Calculated properties

[r²SCAN on r²SCAN+rVV10 geometries] α-Al2O3 (0001) (hydroxylated, bridging OH: 15.3 nm⁻²), O atom (in C4H10AlO3; bonded to O and C; accepting an H bond from O) of the adsorbed product of the step O-AlEt2* + O3 → O-AlEt(CH2CH2-OOOH)* (earlier: AlEt3 monomer binds at O-H and loses Et as C2H6), at a coverage of 0.73/nm² (remark: the product may have lower forms; less sure, as electrons probably drifted into a level that the hole pulls down): net Bader charge of the core-ionized oxygen atom, core-hole charge included = -0.32 e, adsorbate Bader electron gain in the core-hole state (overstates charge transfer) = 0.15
[DFT (r2SCAN)] monoclinic HfO2 [P2_1/c], Sr_{Hf}–Ba_{Hf}, charge -2, on the O site with 3 Hf at 2.04 to 2.14 Å, atom: O with 1 O at 1.48 Å, 1 Hf at 2.09 Å, 1 Ba at 2.62 Å and 1 Sr at 2.88 Å, part of the defect: O Bader charge q (ground state) = -0.70 e